Calculated properties

r²SCAN+rVV10 gives the reaction O-H* + O-La(OH)2* → (O)2La(OH)* + H2O (condensation; following O-H* + LaCp3 → O-La(C5H5)2* + CpH and then O-La(C5H5)2* + H2O → O-La(C5H5)(OH)* + CpH and then O-La(C5H5)(OH)* + H2O → O-La(OH)2* + CpH; the grafted La is bonded to one O and two OH of the surface) on hydroxylated α-Al2O3(0001), with 15.3 bridging OH per nm² (1.37 nm² cell) a length of the new lanthanum–oxygen bond in the reaction product of 2.25 Å.